{"formula": "ordered Mg₀.₅Zn₀.₅Te₀.₂₅S₀.₇₅", "sg": "Cm", "xc": "DFT (r2SCAN)", "mean distance from the Mg site to its 4 nearest neighbours [Å]": 2.525}
{"formula": "MgZn₂PBr₃", "sg": "Pm", "xc": "DFT (r2SCAN)", "mean distance from the Mg site to its 4 nearest neighbours [Å]": 2.540}
{"formula": "CaY3Pt4Mg2", "sg": "C2", "xc": "DFT (r2SCAN)", "mean distance from the Mg site to its 4 nearest neighbours [Å]": 2.688}
{"formula": "ordered Mg₀.₇₅Cd₀.₂₅S₀.₂₅Se₀.₂₅Te₀.₅", "sg": "Cm", "xc": "DFT (r2SCAN)", "mean distance from the Mg site to its 4 nearest neighbours [Å]": 2.657}
{"formula": "Mg₂HgSeTe₂", "sg": "Cm", "xc": "hybrid DFT (HSE06)", "mean distance from the Mg site to its 4 nearest neighbours [Å]": 2.721}